Calculated properties

* orthorhombic ZrFeSi (Pnma, orthorhombic), (101) facet: r2SCAN r²SCAN adsorption energy of H -1.19 eV, r²SCAN adsorption energy of O -3.01 eV, r²SCAN adsorption energy difference ΔE_H* − ΔE_O* 1.82 eV
* tetragonal Li2GeN2 (I-42d, tetragonal): r2SCAN mass density 3.82 g/cm^3, E_hull (compound itself excluded from the hull) -17 meV per atom, cohesion energy 3.89 eV/atom
* trigonal CuFe8Ga7Te8O48 (P312, trigonal): HSE06 (remark: the magnetic order is undecided) total magnetic moment per atom 0.2 μ_B/atom
* HgPt2S3 (R-3m), neutral S vacancy, S-rich: r²SCAN+rVV10 E_f 2.5 eV
* monoclinic LiSO3F (C2/m, monoclinic): HSE06 calculated bandgap energy 8.2 eV
* monoclinic Pt3Si4 (C2/m, monoclinic): RPBE (remark: −0.55 eV and −0.55 eV on other faces) CO adsorption energy (RPBE) -1.00 eV
* Ti3InC2 MAX phase, (10-10) facet: r2SCAN specific surface energy 2.0 J/m^2
* DySiO (R-3m): r2SCAN high-frequency dielectric constant ε∞ (r2SCAN) 9.15
* orthorhombic CaCuIn3 (Pnma, orthorhombic): r2SCAN volume 23 Å3/atom
* orthorhombic CsYCdSe3 (Cmcm, orthorhombic): HSE06 formation energy -1.6 eV/atom
* tetragonal Ni6SiS2 (I4mm, tetragonal), (001) facet: r2SCAN specific surface energy 0.5 J/m^2
* tetragonal ordered Cu2Cd0.5Zn0.5SiS4 (P-42m, tetragonal): r2SCAN highest hole effective mass in any crystal direction 1.15 m_0, VB1–VB2 splitting at the VBM 0.00 eV, minimum VB1–VB2 splitting over states near the VBM 0.00 eV, energy separation between the VBM and the opposite-spin valence band edge 0.00 eV
* ZrSnTe (P4/nmm), (001) surface: RPBE hydrogen adsorption energy calculated with the RPBE functional 0.63 eV, OH adsorption energy (RPBE) 0.10 eV, RPBE-calculated ΔE_ads(H) − ΔE_ads(OH) 0.53 eV
* monoclinic ordered K0.5Na1.5Ga2Te3 (C2/m, monoclinic): r²SCAN+rVV10 formation energy -0.8 eV/atom
* trigonal AgAl5 (P-3m1, trigonal): r2SCAN total magnetic moment per atom 0.0 μ_B/atom
* Cd2Sb2O7 (Imma): HSE06 calculated bandgap energy 2.5 eV
* spinel Lu2CdSe4, (100) facet: r2SCAN (remark: may be polar) specific surface energy 0.7 J/m^2
* Ag4Mn3O8 (R32): r²SCAN+U largest site-resolved magnetic moment 2.67 μB, μ_0M_s 0.59 T, E(lowest non-FM order) − E(FM) 5 meV per magnetic atom
* monoclinic Sc2GeTe4 (C2/m, monoclinic), substitutional Na on the Ge site (Na_Ge): a hydrogen-like model (on r²SCAN+rVV10's band mass) (remark: a hydrogen-like estimate) acceptor energy level EA measured from the top of the valence band 0.00 eV, trap depth of the deepest defect level, relative to the nearest band edge 0.00 eV
* Sr3Ga2O6 (I4/mmm): r²SCAN, averaged at 300 K, over all directions direction-averaged hole mass 1.24 m_0
* NaCa9Ti9TaSi10O50 (P1): r²SCAN+U formation energy -3.3 eV/atom
* monoclinic ZnMoO4, (010) facet: r²SCAN+U+rVV10 valence band maximum below the vacuum level 7.4 eV
* hexagonal ScAl2CON (P6_3mc, hexagonal), (10-10) facet: r2SCAN valence band maximum below the vacuum level 4.6 eV
* tetragonal HfVSi (P4/nmm, tetragonal), (112) facet: r2SCAN specific surface energy 2.6 J/m^2
* tetragonal Zn2GeSe4 (I-42m, tetragonal), (101) facet: r²SCAN+rVV10 specific surface energy 0.5 J/m^2
* trigonal Y8Sc18GaN27 (P3m1, trigonal), (20-21) facet: r2SCAN (remark: may be polar) specific surface energy 1.6 J/m^2
* MnInSi (I4/mmm): r2SCAN total magnetic moment per atom 0.0 μ_B/atom
* LiVO(AsO4) (P21/m): r²SCAN+U (remark: the magnetic order is undecided) total magnetic moment per atom 0.1 μ_B/atom
* modified-fluorite RuO2, (211) facet: r2SCAN specific surface energy 1.7 J/m^2
* orthorhombic MnNiP2 (Pmc2_1, orthorhombic): r²SCAN+rVV10 elastic shear modulus 105 GPa, Young modulus 237 GPa
* α-quartz GeO2: r2SCAN bulk modulus B 41 GPa [experimental value: bulk modulus 35 GPa (quartz)]
* orthorhombic LaCd3As3 (Ama2, orthorhombic): HSE06 calculated bandgap energy 1.0 eV